## Mn2VO5 (C2/c)
r2SCAN+U results
electrons per atom (filled shells, Mn 3d): 5.0
band centre from the valence band top (filled shells, Mn 3d): -3.28 eV
electrons per atom (filled shells, V 3d): 2.9
band centre from the valence band top (filled shells, V 3d): -4.64 eV
electrons per atom (filled shells, O 2p): 5.0
band centre from the valence band top (filled shells, O 2p): -3.79 eV

## Rb2Pt(CN)4 (Imma)
r²SCAN results
electrons per atom (filled shells, Rb 4p): 6.0
band centre from the valence band top (filled shells, Rb 4p): -9.36 eV
electrons per atom (filled shells, Pt 5d): 8.6
band centre from the valence band top (filled shells, Pt 5d): -2.64 eV
electrons per atom (filled shells, C 2p): 2.6
band centre from the valence band top (filled shells, C 2p): -3.65 eV

## Ta2Ru5B2As (P4/mbm)
r²SCAN results
electrons per atom (filled shells, As 4s): 1.5
band centre from the Fermi level (filled shells, As 4s): -13.04 eV
electrons per atom (filled shells, As 4p): 3.3
band centre from the Fermi level (filled shells, As 4p): -5.68 eV

## FeNi9In2 (P4/mmm)
r²SCAN results
electrons per atom (filled shells, Fe 3d): 6.6
band centre from the Fermi level (filled shells, Fe 3d): -3.60 eV
electrons per atom (filled shells, Ni 3d): 8.8
band centre from the Fermi level (filled shells, Ni 3d): -1.98 eV
electrons per atom (filled shells, In 5s): 1.3
band centre from the Fermi level (filled shells, In 5s): -6.74 eV

## InHf4N2S (P-6m2)
r²SCAN results
electrons per atom (filled shells, In 5s): 1.1
band centre from the Fermi level (filled shells, In 5s): -6.12 eV
electrons per atom (filled shells, In 5p): 2.2
band centre from the Fermi level (filled shells, In 5p): -3.23 eV
electrons per atom (filled shells, Hf 5d): 2.7
band centre from the Fermi level (filled shells, Hf 5d): -3.69 eV

## HoAgSe2 (I4_1md)
r²SCAN results
electrons per atom (filled shells, Ag 4d): 9.9
band centre from the valence band top (filled shells, Ag 4d): -3.82 eV
electrons per atom (filled shells, Ho 5d): 1.8
electrons per atom (filled shells, Se 4p): 4.8
band centre from the valence band top (filled shells, Se 4p): -3.26 eV

## AlCrSe3 (Pnma)
r²SCAN results
electrons per atom (filled shells, Al 3p): 1.7
electrons per atom (filled shells, Cr 3d): 4.7
band centre from the valence band top (filled shells, Cr 3d): -1.82 eV
electrons per atom (filled shells, Se 4p): 4.6
band centre from the valence band top (filled shells, Se 4p): -2.41 eV

## PbSn2Po3 (Immm)
r2SCAN+rVV10 results
electrons per atom (filled shells, Sn 5p): 2.0
band centre from the Fermi level (filled shells, Sn 5p): -3.28 eV
electrons per atom (filled shells, Po 6p): 4.2
band centre from the Fermi level (filled shells, Po 6p): -2.67 eV

## La8NiRh5 (I-4)
r²SCAN results
electrons per atom (filled shells, Rh 4d): 8.4
band centre from the Fermi level (filled shells, Rh 4d): -2.34 eV

## MnSb2F8 (C2/m)
r2SCAN+U+rVV10 results
electrons per atom (filled shells, Mn 3d): 5.1
band centre from the valence band top (filled shells, Mn 3d): -1.72 eV
electrons per atom (filled shells, Sb 5s): 1.7
band centre from the valence band top (filled shells, Sb 5s): -5.88 eV
electrons per atom (filled shells, Sb 5p): 1.1
band centre from the valence band top (filled shells, Sb 5p): -4.89 eV

## BaLaAu2Zn2 (P-3m1)
r²SCAN results
electrons per atom (filled shells, Au 5d): 9.7
band centre from the Fermi level (filled shells, Au 5d): -4.85 eV
electrons per atom (filled shells, Zn 3d): 10
band centre from the Fermi level (filled shells, Zn 3d): -7.54 eV

## Hf3Pd4Ge2Si2 (Immm)
r²SCAN results
electrons per atom (filled shells, Hf 5d): 3.0
band centre from the Fermi level (filled shells, Hf 5d): -2.95 eV
electrons per atom (filled shells, Pd 4d): 9.2
band centre from the Fermi level (filled shells, Pd 4d): -4.44 eV
electrons per atom (filled shells, Ge 4s): 1.3
band centre from the Fermi level (filled shells, Ge 4s): -9.75 eV